Calculated properties

Formula & Symmetry & Method & Density [g cm⁻³] & E$_{coh}$ [eV/atom] & Electronic density of states at the Fermi level N(E$_F$) [per eV per atom] \\
\hline
Lu$_5$BCF & P-3m1 & r²SCAN & 9.82 & 5.56 & 0.402 \\